## amorphous HfO2 (6.7 OH per nm²) with Mo(NtBu)2(NMe2)2 chemisorbed at a surface O-H site as O-Mo(NtBu)2(NMe2)* after loss of one dimethylamine molecule, H2 adsorbed, cell footprint 2.39 nm²
transition-state theory on optB88-vdW//r2SCAN+rVV10 results
remark: not checked against measurements; one patch of a glass that a learned potential made; the reference surface relaxed to a lower form
Arrhenius activation energy of molecular desorption (250 °C): 0.01 eV
log10 of the rate constant of molecular desorption in s⁻¹ (150 °C): 12.6
log10 of the rate constant of molecular desorption in s⁻¹ (250 °C): 12.6
log10 of the rate constant of molecular desorption in s⁻¹ (350 °C): 12.6
log10 of the rate constant of molecular desorption in s⁻¹ (450 °C): 12.6

## clean W(110), reaction LaCp3 → C15H14La* + H* (by C-H scission; LaCp3 = tris(cyclopentadienyl)lanthanum) at a full inhibitor layer of (dimethylamino)trimethylsilane (bound by SiMe3(NMe2) → SiC5H14N* + ½ H2; 2.0 per nm²), less one molecule per cell,, cell footprint 1.48 nm²
optB88-vdW//r2SCAN+rVV10 results
remark: not checked against measurements; a higher saddle may lie on the way; an unconfirmed saddle
transition-state energy (relative to the separated reactants): -1.68 eV
activation barrier (from the adsorbed state): 0.54 eV
shift of the transition-state energy by the inhibitor (inhibited less uninhibited surface, each at its best site): 1.02 eV

## methylated amorphous SiO2 (a model of SiOCH), with 2.8 Si-CH3 and 1.4 OH per nm², carrying the product of O-H* + Mo(NMe2)4 → O-Mo(NMe2)3* + HNMe2, H2 adsorbed, 1.45 nm² slab cell, gas phase at 10 Pa
transition-state theory on rev-vdW-DF2//r2SCAN+rVV10 results
remark: not checked against measurements; a bond of the adsorbed molecule is much longer than in the gas; one patch of a glass that a learned potential made; the slab may have a lower form
log10 of the equilibrium fractional coverage by the intact molecule, ignoring reactions (250 °C): -9.7

## clean Cu(100), reaction Ru(tmm)(CO)3 → C7H5O3Ru* + H* (by C-H scission; Ru(tmm)(CO)3 = tricarbonyl(trimethylenemethane)ruthenium), 1.01 nm² slab cell, gas phase at 10 Pa
transition-state theory on optB88-vdW//r2SCAN+rVV10 results
remark: r2SCAN+rVV10 missed its lab check on sticking probabilities
log10 of the reverse rate constant in s⁻¹ (250 °C): 8.4
log10 of the reaction probability per collision (250 °C): -7.5

## TiN(111) with θ(O) = 1 at the next N sites and θ(H) = 1/3 on top of the O, (benzene)(1,3-cyclohexadiene)ruthenium adsorbed, cell footprint 0.93 nm²
optB88-vdW//r2SCAN+rVV10 results
remark: not checked against measurements
molecular adsorption energy (negative if bound): -1.05 eV

## clean Ru(0001), reaction Ru(tmm)(CO)3 → Ru(tmm)(CO)2* + CO* (Ru(tmm)(CO)3 = tricarbonyl(trimethylenemethane)ruthenium) at a full inhibitor layer of (tert-butyl)(dimethylamino)dimethylsilane (bound by SiMe2(tBu)(NMe2) → SiC8H20N* + ½ H2; 1.9 per nm²), cell footprint 1.57 nm²
optB88-vdW//r2SCAN+rVV10 results
remark: not checked against measurements; the inhibitors move aside, over an unknown barrier
reaction energy (from the separated reactants to the adsorbed products): -1.61 eV